Simulation summary

pristine NiO(100) surface, etch step SOCl2(g) → Cl (on 1 Ni) + SOCl (on 2 Ni and 1 O), with the surface's Ni-O parted (SOCl2 breaking its S-Cl bond), 1.38 nm² cell / RPBE//r²SCAN+rVV10 (remark: not checked against measurements; no Hubbard U; other bonds change too) / ΔE of the same dissociation (separated reactants → most stable product found, not necessarily bonded as written): -0.47 eV
a-Al<sub>2</sub>O<sub>3</sub> (7.2 F/nm²), etch step *AlF2 + HF(g) → *AlF2-F + H (on 1 O) (HF splitting its H-F bond), at a site with one Al that starts bonded to F at 1.65, F at 1.72, O at 1.79 and O at 1.82 Å, 1.11 nm² cell / rev-vdW-DF2//r²SCAN+rVV10 (remark: not checked against measurements; one patch of a glass that a learned potential made; one site of one small amorphous model; other bonds change too; the surface is metastable, as it has a lower form) / ΔE of the same dissociation, separated reactants to lowest-energy product found, bonding not necessarily as in the equation: -1.85 eV